Computed values

Calculations on the neutral point defect H<sub>i</sub> in Co<sub>5</sub>Se<sub>8</sub> [I-4m2] (26-atom host supercell, Se-rich regime) with PBEsol yield a formation energy of -0.09 eV.
With r2SCAN, we obtain for the neutral point defect V<sub>Sb</sub> (5-fold site) in La<sub>2</sub>Pd<sub>4</sub>AgSb<sub>3</sub> [P-4m2] (relative to the pure elements, supercell of 30 atoms) a formation energy of 2.34 eV.
Calculations on the neutral point defect V<sub>Ti</sub> in HfTiN<sub>2</sub> [I4<sub>1</sub>/amd] (relative to the pure elements, supercell of 32 atoms) with revTPSS (remark: doubtful: it includes the strain energy of another functional's geometry) yield a formation energy of 2.93 eV.
With HSE06, we obtain for the neutral point defect Ni<sub>Cr</sub> in L12 CrNi<sub>3</sub> (32-atom host supercell, Cr-rich regime) (remark: doubtful: it includes the strain energy of another functional's geometry) a formation energy of -1.82 eV.
With r2SCAN, we obtain for the neutral point defect V<sub>Zr</sub> in Zr<sub>2</sub>AgS<sub>4</sub> [I4<sub>1</sub>/amd] (relative to the pure elements, supercell of 28 atoms) a formation energy of 3.49 eV.
With r2SCAN, we obtain for the neutral point defect V<sub>Pd</sub> in Ba<sub>2</sub>Pd<sub>3</sub>In [R-3m] (relative to the pure elements, supercell of 24 atoms) a formation energy of 1.18 eV.
With r2SCAN, we obtain for a neutral Arᵢ center in ZnCu₂GeS₂Se₂ [Fmm2] (40-atom supercell, elemental reference states) a formation energy of 3.84 eV.
With MACE-MPA-0 (machine-learned potential), we obtain for the neutral point defect Te<sub>i</sub> in W<sub>2</sub>TiMoTe<sub>8</sub> [P-6m2] (relative to the pure elements, supercell of 36 atoms) (remark: doubtful: it includes the strain energy of another functional's geometry) a formation energy of 1.88 eV.